{"formula": "In3Al5N8", "sg": "Cm", "case": "aluminum-site lead (site 4 of 5), 1 in 10", "xc": "hybrid DFT (HSE06)", "remark": "doubtful", "total magnetic moment per cell [μB]": 0.500, "largest atomic spin magnetic moment [μB]": 0.123}
{"formula": "palmierite-type Ba3Nb2O8", "case": "niobium-site tin, 1 in 4", "xc": "LAK", "total magnetic moment per cell [μB]": 1, "largest atomic spin magnetic moment [μB]": 0.260}
{"formula": "wurtzite-stannite Cu2CdSiS4", "case": "sulfur-site arsenic (site 1 of 3), 1 in 16", "xc": "r2SCAN+D3(BJ)", "remark": "doubtful: the moment doesn't fit the electron count, so bands are partly filled on this k-mesh", "total magnetic moment per cell [μB]": 0.892, "largest atomic spin magnetic moment [μB]": 0.143}
{"formula": "scheelite-type CaMoO4", "case": "molybdenum-site lutetium, 1 in 8", "xc": "OFR2", "total magnetic moment per cell [μB]": 2.998, "largest atomic spin magnetic moment [μB]": 0.480}
{"formula": "Mo3VSeTe7", "sg": "P3m1", "case": "Br substituting for Te (site 6 of 7), 1 in 21", "xc": "TM", "total magnetic moment per cell [μB]": 1.962, "largest atomic spin magnetic moment [μB]": 0.682}
{"formula": "Cd3Hg2SeTe4", "sg": "R3m", "case": "tellurium-site arsenic (next to 1 Cd and 3 Hg), 1 in 16", "xc": "DFT (r2SCAN)", "remark": "doubtful: the moment doesn't fit the electron count, so bands are partly filled on this k-mesh", "total magnetic moment per cell [μB]": 0.555, "largest atomic spin magnetic moment [μB]": 0.056}
{"formula": "Ga6Al2AsSb7", "sg": "P3m1", "case": "neutral gallium vacancy (site 2 of 6), 48-atom cell", "xc": "DFT (r2SCAN)", "remark": "doubtful: the moment doesn't fit the electron count, so bands are partly filled on this k-mesh", "total magnetic moment per cell [μB]": 0.778, "largest atomic spin magnetic moment [μB]": 0.158}
{"formula": "karrooite (MgTi2O5)", "case": "magnesium-site sodium, 1 in 6", "xc": "LC-ωPBE", "total magnetic moment per cell [μB]": 1, "largest atomic spin magnetic moment [μB]": 0.246}
{"formula": "stannite-type Cu2HgGeS4", "case": "mercury-site silicon, 1 in 4", "xc": "r2SCAN+D3(BJ)", "remark": "doubtful: the moment doesn't fit the electron count, so bands are partly filled on this k-mesh", "total magnetic moment per cell [μB]": 0.667, "largest atomic spin magnetic moment [μB]": 0.065}
{"formula": "MgSiO3 post-perovskite", "case": "magnesium-site palladium, 1 in 12", "xc": "DFT (r2SCAN)", "total magnetic moment per cell [μB]": 2, "largest atomic spin magnetic moment [μB]": 1.282}
{"formula": "Cd4ZnSe2Te3", "sg": "Imm2", "case": "neutral cadmium vacancy (site 4 of 4), 30-atom cell", "xc": "N12", "remark": "doubtful: the moment doesn't fit the electron count, so bands are partly filled on this k-mesh", "total magnetic moment per cell [μB]": 0.743, "largest atomic spin magnetic moment [μB]": 0.115}
{"formula": "Mg2Nb2O7", "sg": "P-1", "case": "neutral magnesium on the niobium site (6-fold site), 44-atom cell", "xc": "DFT (r2SCAN)", "total magnetic moment per cell [μB]": 3, "largest atomic spin magnetic moment [μB]": 1.305}